Formula, Space group, System, Theory, Result
TaPdNi2Ge2, P4mm, -, SevenNet-0 (machine-learned potential), volume per atom 14.2 Å3/atom
NbPd2Al, "P4/mmm, #123", under 8 GPa, LDA, lowest zone-center optical phonon frequency (negative if imaginary) 128.1 cm⁻¹